DFT results

Calculations on an O atom (in C8H21HfN2O; bonded to H and Hf, and to Hf of the surface; donating an H bond to O) of the adsorbed product of the step O-Hf(NEt2)3* + H2O → O-Hf(NEt2)2(OH)* + HNEt2 (earlier: Hf(NEt2)4 binds at O-H and loses NEt2 as HNEt2) on monoclinic HfO<sub>2</sub>(-111) hydroxylated to 2.3 bridged and 2.3 terminal OH groups/nm² (θ = 0.76 nm⁻²) with r2SCAN on r2SCAN+rVV10 geometries (remark: the product may have lower forms) yield a Bader charge of O (ground state) of -1.34 e, a Bader charge of O (with the core hole, counting its charge) of -0.83 e and an adsorbate's gain of Bader electrons with the core hole (which overstates the charge transfer) of 0.22.
Calculations on an O atom (bonded to C and Ta; one of 5 alike) of intact adsorbed Ta(OEt)5 on hydroxylated α-cristobalite SiO<sub>2</sub>(101) (single silanols, 4.9 OH/nm²) (θ = 0.61 nm⁻²) with r2SCAN on r2SCAN+rVV10 geometries yield a Bader charge of O (ground state) of -1.16 e, a Bader charge of O (with the core hole, counting its charge) of -0.69 e, an adsorbate's gain of Bader electrons with the core hole (which overstates the charge transfer) of 0.07 and a range of the initial-state O 1s shifts over the like atoms (highest less lowest) of 0.54 eV.